Simulation summary

[LDA] H-stacked MoSe₂-on-WSe₂ bilayer in AbA BaB registry, stacking listed bottom to top, anions in uppercase, layers strained to a common in-plane lattice constant (remark: not checked against measurements): valence band maximum with respect to the top-surface vacuum level = -5.294 eV, conduction band edge Ec relative to the vacuum level on the upper side = -4.137 eV
[DD-PBE0 on HSE06 geometries] c-BN, C incorporated on the N sublattice, charge 0, spin 1/2, about C3v symmetry, nucleus: N with 4 B at 1.56 to 1.59 Å, 2.5 Å from the atom with the most spin, mean of 3 alike: isotropic ¹⁴N hfcc = 6.55 MHz, axial part b of the ¹⁴N hyperfine interaction (A∥ = a_iso + 2b) = 3.22 MHz, CQ(¹⁴N) = 0.31 MHz, atomic spin population (Voronoi partitioning) = 0.051 electrons
[LAK on r2SCAN geometries] indium gallium oxide (amorphous, 1 In per 1 Ga), Ga atom (bonded to 6 O; 3.72 Å from the defect) at an O vacancy holding one H (charge -1; as H on metal; the missing O was bonded to 1 In and 2 Ga; nearest metals In at 1.5 Å, Ga at 1.7 Å, Ga at 2.7 Å, Ga at 3.5 Å and In at 3.7 Å) (remark: such values missed their lab check; a learned potential made the glass; metals trap two of the electrons, and in HSE06 such forms are almost never as stable as charge +1): quadrupole interaction constant C_Q of the ⁷¹Ga nucleus = -17.5 MHz
[RPBE ΔSCF on r2SCAN+rVV10 geometries] O-covered Mo(110) (0.50 ML, threefold sites, 2×1), surface Mo atom (bonded to H, O and 10 Mo; 1.1 Å below the adsorbate-free surface's top heavy atom) beside the adsorbed product of the step NH3 → NH2* + H* (NH3 dissociates at a bond to H), surface coverage 0.89 nm⁻² (remark: the product may have lower forms): Mo 3d5/2 binding energy (referenced to the Fermi level, calibrated to one measured line) = 228.06 eV, ΔBE(Mo 3d5/2) vs. the substrate peak = 0.16 eV
[r2SCAN] fcc-Ir(111)/rs-TaN(111)/fcc-Ir(111) with an Ta-terminated, 7-atomic-layer TaN film, films in order from the bottom, supercell of 4/3/4 surface cells, strained ≤ 0.7% to match, close-packed rows of each film at 30° then 30° to those of the film below, lower and upper leads as twin variants (remark: this method missed its lab check; an idealized interface): W_adh (TaN/upper Ir) = 6.17 J m⁻²
[HSE06 on r2SCAN+rVV10 geometries] F in place of O at the 180° domain wall on (11-20) in R3c LiNbO3, the Y wall, charge +1, defect at (0.25, 0.625, 0.875) of the non-polar parent's rhombohedral cell, one defect per 82 Å² of wall (remark: not checked against measurements; uncorrected for its images' field, which can attract the wall): defect–domain-wall binding energy (positive = attractive) = -0.020 eV, absolute energy difference between the two domains = 0.017 eV
[PBE0-D3(BJ)] gas-phase reaction Ir(MeCp)(C2H4)2 + NH3 → Ir(NH2)(C2H4)2 + MeCpH (remark: not checked against measurements): reaction enthalpy change, ΔH_rxn (298 K) = 219.2 kJ/mol, entropy of reaction at 298 K and 1 bar = 47 J/(mol K)
[RPBE on rescaled r2SCAN geometries] Cu (Fm3̄m), (111) cleavage through a layer of substitutional Ga on Cu sites, 4.52 Ga atoms/nm² (1 per 4 primitive surface cells), charge-neutral supercell, cleaved between atomic layers 2.06 Å apart (remark: not checked against measurements): relaxed work of separation W_sep (both surfaces combined) = 1.936 J m⁻²